1. reaction H2* + O* → OH* + H* on Ru/Si-terminated CsCl-type RuSi(110): harmonic transition-state theory on RPBE//rev-vdW-DF2 log10(kf/s⁻¹) at 200 °C, per site at unit coverages 5.3, log10(kf/s⁻¹) at 300 °C, per site at unit coverages 6.6, log10(kf/s⁻¹) at 400 °C, per site at unit coverages 7.5, base-10 logarithm of the per-site reverse rate constant in s⁻¹ at 300 °C and unit coverages 3.0
2. Ta(CH3O)3(NH)(ads) → Ta(CH3O)3N(ads) + H(ads) on ε-TaN(10-11) (N termination): harmonic transition-state theory on r2SCAN+rVV10//rev-vdW-DF2 (remark: the same calculation in rev-vdW-DF2 missed its lab check on barriers) log10 of the forward rate constant in s⁻¹ at 200 °C 6.3, log10 of the forward rate constant in s⁻¹ at 300 °C 7.6, log10 of the forward rate constant in s⁻¹ at 400 °C 8.5, base-10 logarithm of the per-site reverse rate constant in s⁻¹ at 300 °C and unit coverages -2.3
3. *RhHF5 → *RhF5 + *H over Rh(111): harmonic transition-state theory on RPBE//rev-vdW-DF2 log10 of the forward rate constant in s⁻¹ at 200 °C 12.3, log10 of the forward rate constant in s⁻¹ at 300 °C 12.4, log10 of the forward rate constant in s⁻¹ at 400 °C 12.5, base-10 logarithm of the per-site reverse rate constant in s⁻¹ at 300 °C and unit coverages 4.4
4. rearrangement of Ti(NH3)Cl4* into Ti(HCl)(NH2)Cl3* on the N/Ti termination of TiN(100): harmonic transition-state theory on optB88-vdW//rev-vdW-DF2 (remark: the same calculation in rev-vdW-DF2 missed its lab check on barriers) log10 of the forward rate constant in s⁻¹ at 200 °C -2.7, log10 of the forward rate constant in s⁻¹ at 300 °C -0.1, log10 of the forward rate constant in s⁻¹ at 400 °C 1.7, log10 kr (s⁻¹) for the reverse reaction at 300 °C 10.4
5. the reaction NHNH* → NHN* + H* on W(110): harmonic transition-state theory on RPBE//rev-vdW-DF2 log10 of the forward rate constant in s⁻¹ at 200 °C 2.6, log10 of the forward rate constant in s⁻¹ at 300 °C 4.5, log10 of the forward rate constant in s⁻¹ at 400 °C 5.8, base-10 logarithm of the per-site reverse rate constant in s⁻¹ at 300 °C and unit coverages -1.0, log10 of the fraction of gas-phase collisions with the surface that lead to reaction at 300 °C 0.0
6. reaction TiF* + H* → Ti* + HF* on Al-terminated γ-TiAl(110): harmonic transition-state theory on optB88-vdW//rev-vdW-DF2 (remark: the same calculation in rev-vdW-DF2 missed its lab check on barriers; the saddle is only one stage's, and another may be higher; DFT didn't follow the whole path) log10(kf/s⁻¹) at 200 °C, per site at unit coverages -14.5, log10(kf/s⁻¹) at 300 °C, per site at unit coverages -9.6, log10(kf/s⁻¹) at 400 °C, per site at unit coverages -6.2, base-10 logarithm of the per-site reverse rate constant in s⁻¹ at 300 °C and unit coverages 12.3
7. the reaction SiF2I* → SiFI* + F* on Si-terminated C54-TiSi2(111): harmonic transition-state theory on rev-vdW-DF2 (remark: this method missed its lab check on barriers) log10 of the forward rate constant in s⁻¹ at 200 °C 7.3, log10 of the forward rate constant in s⁻¹ at 300 °C 8.2, log10 of the forward rate constant in s⁻¹ at 400 °C 8.9, base-10 logarithm of the per-site reverse rate constant in s⁻¹ at 300 °C and unit coverages 11.2
8. the reaction W((CH3)3CN)2(N(CH3)2)* → W((CH3)3CN)2* + N(CH3)2* on Si-terminated tetragonal WSi2(112): harmonic transition-state theory on RPBE//rev-vdW-DF2 (remark: the barrier may be too low, as DFT didn't follow the whole path) log10 of the forward rate constant in s⁻¹ at 200 °C 12.4, log10 of the forward rate constant in s⁻¹ at 300 °C 12.6, log10 of the forward rate constant in s⁻¹ at 400 °C 12.8, base-10 logarithm of the per-site reverse rate constant in s⁻¹ at 300 °C and unit coverages 1.6
9. MoCl4* + Al* → MoCl3* + AlCl* on Mo(110): harmonic transition-state theory on RPBE//rev-vdW-DF2 (remark: the saddle is only one stage's, and another may be higher; DFT didn't follow the whole path) log10(kf/s⁻¹) at 200 °C, per site at unit coverages 6.6, log10(kf/s⁻¹) at 300 °C, per site at unit coverages 7.8, log10(kf/s⁻¹) at 400 °C, per site at unit coverages 8.5, base-10 logarithm of the per-site reverse rate constant in s⁻¹ at 300 °C and unit coverages 6.5
10. splitting of chemisorbed AlClI into adsorbed AlI and a chlorine adatom on Al-terminated Al3Ta(110): harmonic transition-state theory on RPBE//rev-vdW-DF2 log10 of the forward rate constant in s⁻¹ at 200 °C 7.0, log10 of the forward rate constant in s⁻¹ at 300 °C 7.9, log10 of the forward rate constant in s⁻¹ at 400 °C 8.6
11. SiH2CH3* → CH3* + SiH2* on Si-terminated Mo5Si3(110): harmonic transition-state theory on optB88-vdW//rev-vdW-DF2 (remark: the same calculation in rev-vdW-DF2 missed its lab check on barriers) log10 of the forward rate constant in s⁻¹ at 200 °C -6.9, log10 of the forward rate constant in s⁻¹ at 300 °C -3.5, log10 of the forward rate constant in s⁻¹ at 400 °C -1.2, base-10 logarithm of the per-site reverse rate constant in s⁻¹ at 300 °C and unit coverages 0.8
12. splitting of surface-bound Zn(C2H5) into one zinc adatom and adsorbed C2H5 on the (111) face of copper: harmonic transition-state theory on RPBE//rev-vdW-DF2 log10 of the forward rate constant in s⁻¹ at 200 °C -1.8, log10 of the forward rate constant in s⁻¹ at 300 °C 0.6, log10 of the forward rate constant in s⁻¹ at 400 °C 2.3, base-10 logarithm of the per-site reverse rate constant in s⁻¹ at 300 °C and unit coverages 9.8
13. CH2C(CH)NC(CH3)NC(CH2)CH2(ads) → CH2C(CH2)NC(CH3)NCCH2(ads) + CH(ads) on δ-Ni2Si(100) with Ni termination, axes b < a < c: harmonic transition-state theory on optB88-vdW//rev-vdW-DF2 (remark: the same calculation in rev-vdW-DF2 missed its lab check on barriers) log10 of the forward rate constant in s⁻¹ at 200 °C -1.2, log10 of the forward rate constant in s⁻¹ at 300 °C 1.4, log10 of the forward rate constant in s⁻¹ at 400 °C 3.2, base-10 logarithm of the per-site reverse rate constant in s⁻¹ at 300 °C and unit coverages 7.4
14. splitting of chemisorbed CH3Br into adsorbed CH3 and a bromine adatom on Si-terminated NbSi2(10-12): harmonic transition-state theory on r2SCAN+rVV10//rev-vdW-DF2 (remark: the same calculation in rev-vdW-DF2 missed its lab check on barriers) log10 of the forward rate constant in s⁻¹ at 200 °C 5.5, log10 of the forward rate constant in s⁻¹ at 300 °C 6.8, log10 of the forward rate constant in s⁻¹ at 400 °C 7.8, base-10 logarithm of the per-site reverse rate constant in s⁻¹ at 300 °C and unit coverages -11.2, log10 of the fraction of gas-phase collisions with the surface that lead to reaction at 300 °C -3.9
15. Pt(CH3)* + O* → Pt(CH2)* + OH* on Pt(111): harmonic transition-state theory on r2SCAN+rVV10//rev-vdW-DF2 (remark: the same calculation in rev-vdW-DF2 missed its lab check on barriers) log10(kf/s⁻¹) at 200 °C, per site at unit coverages -3.8, log10(kf/s⁻¹) at 300 °C, per site at unit coverages -1.0, log10(kf/s⁻¹) at 400 °C, per site at unit coverages 0.9, base-10 logarithm of the per-site reverse rate constant in s⁻¹ at 300 °C and unit coverages 0.6
16. reaction Al(N(CH3)2)2(Me-amd)* → Al(N(CH3)2)(Me-amd)* + N(CH3)2* on Al-terminated θ-CuAl2(001), Me-amd: N,N'-dimethylacetamidinate: harmonic transition-state theory on RPBE//rev-vdW-DF2 log10 of the forward rate constant in s⁻¹ at 200 °C 7.0, log10 of the forward rate constant in s⁻¹ at 300 °C 8.2, log10 of the forward rate constant in s⁻¹ at 400 °C 9.1, base-10 logarithm of the per-site reverse rate constant in s⁻¹ at 300 °C and unit coverages 6.2, log10 of the fraction of gas-phase collisions with the surface that lead to reaction at 300 °C -15.7
17. splitting of chemisorbed CH3C(CH3)N into adsorbed CH3C(CH2)N and a hydrogen adatom on Si-terminated TaSi2(10-12): harmonic transition-state theory on optB88-vdW//rev-vdW-DF2 (remark: the same calculation in rev-vdW-DF2 missed its lab check on barriers) log10 of the forward rate constant in s⁻¹ at 200 °C 1.8, log10 of the forward rate constant in s⁻¹ at 300 °C 3.6, log10 of the forward rate constant in s⁻¹ at 400 °C 4.9
18. Ru(C2H5)Cl3* + H* → RuCl3* + C2H6* on Ru(0001): harmonic transition-state theory on r2SCAN+rVV10//rev-vdW-DF2 (remark: the same calculation in rev-vdW-DF2 missed its lab check on barriers; only an estimate, as no saddle converged; further bonds break past the saddle) log10(kf/s⁻¹) at 200 °C, per site at unit coverages 3.7, log10(kf/s⁻¹) at 300 °C, per site at unit coverages 5.5, log10(kf/s⁻¹) at 400 °C, per site at unit coverages 6.8, base-10 logarithm of the per-site reverse rate constant in s⁻¹ at 300 °C and unit coverages 10.4
19. NiI* → Ni* + I* on Si-terminated NiSi2(111): harmonic transition-state theory on RPBE//rev-vdW-DF2 log10 of the forward rate constant in s⁻¹ at 200 °C 6.9, log10 of the forward rate constant in s⁻¹ at 300 °C 7.8, log10 of the forward rate constant in s⁻¹ at 400 °C 8.5, base-10 logarithm of the per-site reverse rate constant in s⁻¹ at 300 °C and unit coverages 8.3
20. reaction cyclo[CH2CH2CH2CH2CH2CH2]* → cyclo[CH2CH2CH2CH2CH2CH]* + H* on Si-terminated TiSi(210) (axes b < c < a): harmonic transition-state theory on rev-vdW-DF2 (remark: this method missed its lab check on barriers) log10 of the forward rate constant in s⁻¹ at 200 °C 2.3, log10 of the forward rate constant in s⁻¹ at 300 °C 4.1, log10 of the forward rate constant in s⁻¹ at 400 °C 5.4, base-10 logarithm of the per-site reverse rate constant in s⁻¹ at 300 °C and unit coverages 7.5, log10 of the fraction of gas-phase collisions with the surface that lead to reaction at 300 °C -6.6
21. reaction CN* → C* + N* on Si-terminated MnP-type RhSi(011) (axes b < a < c): harmonic transition-state theory on rev-vdW-DF2 (remark: this method missed its lab check on barriers; the barrier may be too low, as DFT didn't follow the whole path) log10 of the forward rate constant in s⁻¹ at 200 °C -22.5, log10 of the forward rate constant in s⁻¹ at 300 °C -16.6, log10 of the forward rate constant in s⁻¹ at 400 °C -12.4, base-10 logarithm of the per-site reverse rate constant in s⁻¹ at 300 °C and unit coverages 1.6
22. AlCl* dissociation to Al* and Cl* on the Ni(111) surface: harmonic transition-state theory on r2SCAN+rVV10//rev-vdW-DF2 (remark: the same calculation in rev-vdW-DF2 missed its lab check on barriers) log10 of the forward rate constant in s⁻¹ at 200 °C 3.5, log10 of the forward rate constant in s⁻¹ at 300 °C 5.0, log10 of the forward rate constant in s⁻¹ at 400 °C 6.2, base-10 logarithm of the per-site reverse rate constant in s⁻¹ at 300 °C and unit coverages 9.7, log10 of the fraction of gas-phase collisions with the surface that lead to reaction at 300 °C 0.0
23. SiF3(a) → SiF2(a) + F(a) on NiSi(111)-Ni/Si: harmonic transition-state theory on rev-vdW-DF2 (remark: this method missed its lab check on barriers) log10 of the forward rate constant in s⁻¹ at 200 °C 5.9, log10 of the forward rate constant in s⁻¹ at 300 °C 7.0, log10 of the forward rate constant in s⁻¹ at 400 °C 7.8, base-10 logarithm of the per-site reverse rate constant in s⁻¹ at 300 °C and unit coverages 4.7
24. Al(C2H5)F* → AlF* + C2H5* on Al-terminated RuAl(100): harmonic transition-state theory on optB88-vdW//rev-vdW-DF2 (remark: the same calculation in rev-vdW-DF2 missed its lab check on barriers) log10 of the forward rate constant in s⁻¹ at 200 °C 8.2, log10 of the forward rate constant in s⁻¹ at 300 °C 9.0, log10 of the forward rate constant in s⁻¹ at 400 °C 9.6, base-10 logarithm of the per-site reverse rate constant in s⁻¹ at 300 °C and unit coverages 11.1
25. CHC* → CH* + C* on Al/Ir-terminated IrAl(110): harmonic transition-state theory on r2SCAN+rVV10//rev-vdW-DF2 (remark: the same calculation in rev-vdW-DF2 missed its lab check on barriers) log10 of the forward rate constant in s⁻¹ at 200 °C -10.0, log10 of the forward rate constant in s⁻¹ at 300 °C -6.0, log10 of the forward rate constant in s⁻¹ at 400 °C -3.1, base-10 logarithm of the per-site reverse rate constant in s⁻¹ at 300 °C and unit coverages 2.4
26. the reaction Ir(EtCp)(chd)* → Ir(cyclo[CH2CHCHCHCHCH])(EtCp)* + H* on Ir(211), chd: 1,3-cyclohexadiene: harmonic transition-state theory on rev-vdW-DF2 (remark: this method missed its lab check on barriers; DFT didn't follow the whole path) log10 of the forward rate constant in s⁻¹ at 200 °C 11.3, log10 of the forward rate constant in s⁻¹ at 300 °C 11.5, log10 of the forward rate constant in s⁻¹ at 400 °C 11.7, base-10 logarithm of the per-site reverse rate constant in s⁻¹ at 300 °C and unit coverages -0.4, log10 of the fraction of gas-phase collisions with the surface that lead to reaction at 300 °C 0.0
27. the reaction AlHBr2* → AlHBr* + Br* on Al/Sc-terminated Al3Sc(111): harmonic transition-state theory on r2SCAN+rVV10//rev-vdW-DF2 (remark: the same calculation in rev-vdW-DF2 missed its lab check on barriers; the saddle has no imaginary mode on a rigid slab; the saddle is mainly another motion than the bond's breaking) log10 of the forward rate constant in s⁻¹ at 200 °C 11.1, log10 of the forward rate constant in s⁻¹ at 300 °C 11.2, log10 of the forward rate constant in s⁻¹ at 400 °C 11.3, base-10 logarithm of the per-site reverse rate constant in s⁻¹ at 300 °C and unit coverages 8.9, log10 of the fraction of gas-phase collisions with the surface that lead to reaction at 300 °C 0.0
28. reaction MoI4* + Si* → MoI3* + SiI* on Si-terminated hexagonal MoSi2(10-11): harmonic transition-state theory on RPBE//rev-vdW-DF2 (remark: the surface itself rearranges; a lower path, on which other bonds change too, may exist) log10(kf/s⁻¹) at 200 °C, per site at unit coverages 3.8, log10(kf/s⁻¹) at 300 °C, per site at unit coverages 5.3, log10(kf/s⁻¹) at 400 °C, per site at unit coverages 6.5, base-10 logarithm of the per-site reverse rate constant in s⁻¹ at 300 °C and unit coverages 0.7
29. the reaction MoCl4* + SiI3* → MoCl3* + SiClI3* on Si-terminated Mo3Si(110): harmonic transition-state theory on optB88-vdW//rev-vdW-DF2 (remark: the same calculation in rev-vdW-DF2 missed its lab check on barriers) log10(kf/s⁻¹) at 200 °C, per site at unit coverages 1.5, log10(kf/s⁻¹) at 300 °C, per site at unit coverages 3.5, log10(kf/s⁻¹) at 400 °C, per site at unit coverages 4.9, base-10 logarithm of the per-site reverse rate constant in s⁻¹ at 300 °C and unit coverages 1.6
30. elementary step SiH2Cl2* → SiHCl2* + H* over Co/Si-terminated CoSi(100) with 20.5 Co adatoms per nm², A = 1.17 nm²: harmonic transition-state theory on optB88-vdW//rev-vdW-DF2 (remark: the same calculation in rev-vdW-DF2 missed its lab check on clean surfaces' barriers; it may split as it lands; the saddle is mainly another motion than the bond's breaking; further bonds break past the saddle) log10 of the forward rate constant in s⁻¹ at 200 °C 11.8, log10 of the forward rate constant in s⁻¹ at 300 °C 11.9, log10 of the forward rate constant in s⁻¹ at 400 °C 11.9
31. MoO2NCl* + H* → MoO2N* + HCl* on the Mo/N-terminated β-Mo2N(001) surface: harmonic transition-state theory on optB88-vdW//rev-vdW-DF2 (remark: the same calculation in rev-vdW-DF2 missed its lab check on barriers; the program warned about an electronic state; only an estimate, as no saddle converged) log10(kf/s⁻¹) at 200 °C, per site at unit coverages -4.6, log10(kf/s⁻¹) at 300 °C, per site at unit coverages -1.1, log10(kf/s⁻¹) at 400 °C, per site at unit coverages 1.4, base-10 logarithm of the per-site reverse rate constant in s⁻¹ at 300 °C and unit coverages 13.1
32. surface reaction Ti(CH3)F3_ads + H_ads → TiF3_ads + CH4_ads on Al-terminated Al3Ti(110): harmonic transition-state theory on optB88-vdW//rev-vdW-DF2 (remark: the same calculation in rev-vdW-DF2 missed its lab check on barriers) log10(kf/s⁻¹) at 200 °C, per site at unit coverages 4.0, log10(kf/s⁻¹) at 300 °C, per site at unit coverages 5.7, log10(kf/s⁻¹) at 400 °C, per site at unit coverages 6.9, base-10 logarithm of the per-site reverse rate constant in s⁻¹ at 300 °C and unit coverages 4.3